gaseous Ir(iPr-amd), name: (N,N'-diisopropylacetamidinato)iridium by binary-encounter-Bethe (BEB) theory on Hartree-Fock orbitals with an ωB97M-V threshold (remark: not checked against measurements; Hartree-Fock's electronic state may differ from DFT's) → Maxwell-averaged electron ionisation rate coefficient ⟨σv⟩ at Te = 2 eV 2.8e-15 m³/s, Maxwell-averaged electron ionisation rate coefficient ⟨σv⟩ at Te = 3 eV 1.3e-14 m³/s, Maxwell-averaged electron ionisation rate coefficient ⟨σv⟩ at Te = 5 eV 5.9e-14 m³/s, Maxwell-averaged electron ionisation rate coefficient ⟨σv⟩ at Te = 10 eV 2.5e-13 m³/s
amorphous indium gallium zinc oxide with an atomic ratio of In:Ga:Zn = 4:2:3, H atom (of a hydroxyl; nearest O at 0.975 and 1.88 Å; its O has Zn at 2.12 Å (which has 4 O), In at 2.22 Å (6 O), In at 2.38 Å (4 O)) at interstitial H (charge -1; as a hydroxyl; nearest metals Zn at 2.7 Å, Ga at 2.7 Å, Zn at 2.7 Å, In at 2.8 Å and In at 3.0 Å) by LAK on r²SCAN geometries (remark: such values missed their lab check, which had only other elements; a learned potential made the glass; metals trap two of the electrons, and in HSE06 such forms are almost never as stable as charge +1; includes a lasting rearrangement of the glass) → ²H quadrupole coupling C_Q (eQV_zz/h) 0.261 MHz, quadrupole asymmetry parameter η 0.04
Te on Se's site in free-standing monolayer 1T-ZrSe2 by dielectric-dependent range-separated hybrid r²SCAN (remark: a charge is only barely stable) → most stable charge state for EF at midgap 0.00 e, maximum stable defect charge q_max 2 e, most negative thermodynamically stable charge 0.00 e
reaction Mo(N(CH3)2)4* + H* → Mo(N(CH3)2)3* + HN(CH3)2* on Mo(111) by optB88-vdW//rev-vdW-DF2 (remark: this method puts whole depositions too far uphill) → reaction energy with each species adsorbed separately -2.48 eV
amorphous InGaZnO4 of low density (5.24 g/cm³), In atom (bonded to 5 O at 2.08 to 2.23 Å), defect-free, quenched sample 5 by LAK on r²SCAN geometries (remark: such values missed their lab check, which had only other elements; a learned potential made the glass) → ¹¹⁵In nuclear quadrupole coupling constant (C_Q) 155 MHz
EtI adsorbed on bare α-MoO3(010), molecularly adsorbed at 0.77 per nm² by r²SCAN+rVV10 (remark: not checked against measurements) → adsorption energy (negative if bound) -0.37 eV
(101) face of alpha-cristobalite SiO2 carrying 4.9 hydroxyls per square nanometre as single silanols, surface O atom (bonded to Si, and to Hf of the adsorbate; 0.3 Å below the adsorbate-free surface's top heavy atom) beside the adsorbed product of the step O-Hf(NEtMe)3* + H2O → O-Hf(NEtMe)2(OH)* + HNEtMe (earlier: Hf(NEtMe)4 binds at O-H and loses NEtMe as HNEtMe), coverage = 0.61/nm2 by r²SCAN on r²SCAN+rVV10 geometries (remark: the product may have lower forms) → ground-state QTAIM charge of O -1.49 e, Bader charge on O in the core-hole state, including the charge of the hole -0.84 e
a-Al2O3 with an OH site density of 7.2 sites/nm², reaction O-H* + MoCp2H2 → O-MoH2(C5H5)* + CpH (MoCp2H2 = bis(cyclopentadienyl)dihydridomolybdenum) at a full inhibitor layer of bis(dimethylamino)dimethylsilane (bound by SiMe2(NMe2)2 + H* → SiC4H12N* + C2H7N; 1.8 per nm²), less one molecule per cell,, 1.11 nm² supercell by r²SCAN+rVV10 (remark: one patch of a glass that a learned potential made; the slab has a lower form) → Bader atomic charge of the O atom taking part in the reaction, at the transition state -1.37 e, Bader atomic charge of the H atom taking part in the reaction, at the transition state 0.38 e, Bader atomic charge of the Mo atom taking part in the reaction, at the transition state 1.60 e, Bader atomic charge of the C atom taking part in the reaction, at the transition state -0.16 e
a single W adatom on Ru(0001) under 3% of biaxial tension by r²SCAN+rVV10 → shortest distance to an Ru atom at the transition state of the lowest-barrier hop 2.25 angstrom, vertical distance above the clean surface's outermost atom at the saddle of the minimum-barrier hop 1.57 angstrom, Bader charge in the transition state (TS) of the easiest hop 0.46 e, magnitude of the Hirshfeld atomic spin population N↑ − N↓ of the adatom at the easiest hop's saddle point 0.00 Bohr magnetons
single Ta-for-Co substitution 3.0 Å under the mixed Co–Si termination of CoSi(100) by r²SCAN+rVV10 on rescaled rev-vdW-DF2 geometries (remark: the same calculation in rev-vdW-DF2 missed its lab check on pure metals; the slab may have a lower magnetic state) → segregation energy relative to the equivalent site 4.3 Å below the surface (negative if this site is favored) -0.67 eV
a shorted capacitor of tetragonal (P4mm) PbTiO3 (001) between RuO2-ended SrRuO3(001) electrodes, 17 cation planes thick, ending in PbO, cubic perovskite SrRuO3 strained to fit the film, abrupt single-domain model, with Ba in place of all the outermost cations at its top interface, polarized toward the top interface by PBEsol on r²SCAN+rVV10 geometries (remark: not checked against measurements; carriers spilled into the film in r2SCAN+rVV10, so barriers and fields reflect a pinned band edge, not the interface; a band edge is near the Fermi level in r2SCAN+rVV10, so carriers may spill into the film in the reference capacitor) → Δ(E_CBM − EF) at the top interface relative to the stoichiometric termination -0.15 eV
freestanding ZrO2 membrane with (010) faces and 8 cation layers, derived from the polar oIII polymorph (Pca2_1), in-plane variable-cell relaxation, area A taken as cut, bare surfaces, polar axis ∥ [001] by LDA on r²SCAN+rVV10 geometries (remark: not checked against measurements) → γ_surf (mean of both faces) 1.93 J m-2, relative energy ΔE referenced to monoclinic P21/c bulk 443.6 meV per cation, E_rel of the parent crystal (reference: bulk monoclinic P21/c) 40.1 meV per cation, unsigned vacuum potential jump ΔV_vac between opposite faces 0.00 eV